* trigonal V<sub>4</sub>In<sub>2</sub>CN (P-3m1, #164): DFT-PBEsol electronic DOS in a window of about ±0.4 eV centered on the Fermi energy 0.761 states/eV per atom
* tetragonal CoNi<sub>3</sub>Cu<sub>4</sub> (P4mm, #99), neutral Ni antisite on the Co site, 32-site supercell: DFT-r2SCAN mean outward displacement of first-shell atoms from the defect site -0.002 Å, displacement d<sub>max</sub> of the most displaced host atom 0.014 Å
* (100)-oriented tetragonal Rh<sub>3</sub>Cu surface (I4/mmm, #139), film 3.7 angstroms in thickness: DFT-HSE06 work function Φ 4.96 eV
* KAg2 (P63/mmc): SCAN+rVV10 electronic DOS in a window of about ±0.4 eV centered on the Fermi energy 0.289 states/eV per atom
* Ca2ZnO3 (Cmc21): DFT (LDA) (remark: doubtful: it includes the strain energy of another functional's geometry) heat of formation -2.66 eV atom⁻¹
* Mg3Pt2Sn2 (P63/mmc), Ag substituting for Mg (11-fold site), 1 in 18: DFT-r2SCAN substitution energy 0.47 eV
* orthorhombic V<sub>12</sub>Ga<sub>3</sub>Sn (Pmmm, #47), neutral missing vanadium atom (site 4 of 5), 32-site supercell: DFT (LDA) electronic DOS in a window of about ±0.4 eV centered on the Fermi energy 1.357 states/eV per atom
* trigonal ZrMoSeTe<sub>3</sub> (P3m1, #156), P on the Te site (site 3 of 3), sublattice concentration 1/12: OFR2 electronic DOS in a window of about ±0.4 eV centered on the Fermi energy 0.338 states/eV per atom
* (100)-oriented tetragonal AgCuAl<sub>2</sub>Te<sub>4</sub> surface (I-42m, #121), film 12.1 angstroms in thickness: HSEsol calculated bandgap energy 1.34 eV
* YAl3O6 (C2/c), (001) surface, 10.2 Å film: DFT-r2SCAN conduction band minimum below the vacuum level 2.07 eV
* cubic HfRu<sub>3</sub>C (Pm-3m, #221), P on the C site, sublattice concentration 1/8: rMS-RPBEl (remark: doubtful: it includes the strain energy of another functional's geometry) substitution energy 1.26 eV
* (001)-oriented monoclinic ScAu<sub>8</sub>Ga<sub>2</sub> surface (C2/m, #12), film 19.4 angstroms in thickness: PET-OMat-S (machine-learned potential) surface energy σ 0.69 J m⁻²
* rhombohedral K<sub>3</sub>CuC<sub>4</sub>N<sub>4</sub> (R3c, #161): DFT-r2SCAN a-axis length 9.647 Å, cell parameter along the c axis 17.03 Å
* cubic Y<sub>3</sub>Al (Pm-3m, #221): DFT-PBEsol heat of formation -0.20 eV atom⁻¹
* tetragonal ScFeC<sub>2</sub> (P4/nmm, #129), Ni on the Fe site, sublattice concentration 1/8: DFT-r2SCAN electronic DOS in a window of about ±0.4 eV centered on the Fermi energy 0.348 states/eV per atom, spin polarisation near the Fermi level -40.49 %, net spin magnetic moment per cell 6.129 μ_B, maximum local spin moment 1.656 μ_B
* cubic HfMn<sub>4</sub>Ga (F-43m, #216), neutral Ga antisite on the Hf site, 24-site supercell: r2SCAN+rVV10 electronic DOS in a window of about ±0.4 eV centered on the Fermi energy 1.043 states/eV per atom, spin polarisation near the Fermi level 0.69 %, net spin magnetic moment per cell 35.81 μ_B, maximum local spin moment 2.953 μ_B
* trigonal Mg<sub>3</sub>Cd<sub>3</sub>Se<sub>4</sub>Te<sub>2</sub> (P3m1, #156), As on the Te site (next to 4 Cd), sublattice concentration 1/8: optB86b-vdW (remark: doubtful: the moment doesn't fit the electron count, so bands are partly filled on this k-mesh) net spin magnetic moment per cell 0.556 μ_B, maximum local spin moment 0.112 μ_B
* tetragonal TaMoN (P4/nmm, #129), Pb on the Ta site, sublattice concentration 1/8: DFT-r2SCAN substitution energy 6.13 eV
* orthorhombic BeSiN<sub>2</sub>, In on the Si site, sublattice concentration 1/8: DFT-HSE06 (remark: doubtful: it includes the strain energy of another functional's geometry) substitution energy 7.31 eV
* trigonal NbB<sub>2</sub> (P-3m1, #164), Si on the Nb site, sublattice concentration 1/18: r2SCAN+D3(BJ) electronic DOS in a window of about ±0.4 eV centered on the Fermi energy 0.316 states/eV per atom
* trigonal Pd<sub>2</sub>In<sub>3</sub> (P-3m1, #164), As on the In site (6-fold site), sublattice concentration 1/18: DFT-HSE06 electronic DOS in a window of about ±0.4 eV centered on the Fermi energy 0.266 states/eV per atom
* tetragonal VPd<sub>8</sub> (I4/mmm, #139), Zn on the Pd site (next to 10 Pd and 2 V), sublattice concentration 1/24: DFT-r2SCAN a-axis length 8.193 Å, cell parameter along the c axis 3.909 Å, mean dopant–neighbour distance over the 12 closest atoms 2.721 Å, lattice volume change on a per-atom basis -0.191 %
* RhCo2Ni3Al6 (Amm2), neutral Al-on-Ni antisite (site 2 of 3), 24-atom cell: DFT-r2SCAN (remark: doubtful: the cells may be in different spin or electronic states, so their differences needn't come from the stated change) electronic DOS in a window of about ±0.4 eV centered on the Fermi energy 0.361 states/eV per atom
* (11-20)-oriented trigonal Sc<sub>3</sub>Sb<sub>2</sub>S surface (P-3m1, #164), film 5.9 angstroms in thickness: HISS work function Φ 3.89 eV